DFT results

1. orthorhombic disodium tellurate (space group Pbcn, #60): r2SCAN volumetric mass density 4.34 g/cm³, signed distance to the hull of all other phases (positive above) -22 meV atom⁻¹, cohesion energy 3.81 eV per atom; vs experiment: density 4.28 g/cm³ (orthorhombic, measured density)